crystal, case, functional, remark, core-level C 1s binding-energy shift (relative to C bonded to 2 H and 2 C in gaseous Mg(EtCp)2) [eV], initial-state part of the C 1s shift (relative to C bonded to 2 H and 2 C in gaseous Mg(EtCp)2) [eV], final-state (screening) part of the C 1s shift (relative to C bonded to 2 H and 2 C in gaseous Mg(EtCp)2) [eV]
α-cristobalite SiO2(101) with 4.9 single silanols per nm², "C atom (in C7H9MgO3; bonded to 2 H and 2 C) of the adsorbed product of the step O-Mg(EtCp)* + O3 → O-Mg(EtCpO3)* (earlier: Mg(EtCp)2 binds at O-H and loses EtCp as EtCpH), coverage 0.61 per nm²", r²SCAN ΔSCF on r²SCAN+rVV10 geometries, not checked against measurements; the product may have lower forms, -0.78, -0.14, -0.64